First-principles data

## NbRhIr2 [P4/mmm], on the lattice of NbRhCo2
DFT-PBEsol results
bulk resistivity at room temperature: 3.9 μΩ cm

## Pt3Zn [P-6m2]
WC results
DOS within ~0.2 eV of E$_F$: 0.843 states/eV per atom
mean Fermi speed: 4.687 10⁵ m/s

## GeRu [R-3m]
PET-OMAD-S (machine-learned potential) results
volume: 15.9 Å^3/atom

## Ba2AuSi [R3m]
DFT-PBEsol results
lowest ω$_{opt}$(Γ) (< 0 if imaginary): 56.87 1/cm
ρ$_{ab}$ (phonon-limited, 300 K): 64.73 μΩ cm
phonon-limited electrical resistivity ρ$_c$ at room temperature: 128.7 μΩ cm
e-ph coupling constant: 0.521
mean free path of electrons at room temperature: 4.205 nm

## AgV [Pmma]
WC results
DOS within ~0.2 eV of E$_F$: 0.963 states/eV per atom
mean Fermi speed: 2.966 10⁵ m/s

## AcKSe$_2$ [R-3m], -2% biaxial strain in the (0001) plane
DFT-r2SCAN results
out-of-plane strain ε$_⊥$ for the (0001) orientation: 1.685 %

## BeCdSi2P4 [I-4, tetragonal]
DFT-r2SCAN results
compression modulus: 91 GPa

## SrPdF6 [Fm-3m], +1% biaxial strain in the (001) plane
DFT-HSE06 results
calculated E$_g$ (direct): 4.500 eV
E$_{strain}$: 0.602 meV atom⁻¹
mean in-plane normal stress in the tension-positive convention: 1.258 GPa

## K2CrO2 [P-3m1]
PBEsol+U results
DOS within ~0.2 eV of E$_F$: 0.169 states/eV per atom
DOS spin polarization near E$_F$: 1.06 %
maximum atom-resolved spin moment: 2.993 Bohr magnetons

## Ni$_6$Rh$_3$ScY$_2$ [C2/m]
DFT-PBEsol results
formation enthalpy: -0.34 eV atom⁻¹

## Pb4MgS3Se2 [I4mm]
DFT-HSE06 results
calculated E$_g$ (direct): 1.202 eV

## HfS$_6$Se$_4$Sn$_4$ [P3m1], -0.75% biaxial strain in the (0001) plane
r²SCAN+D3(BJ)-ATM results
volume: 24.1 Å^3/atom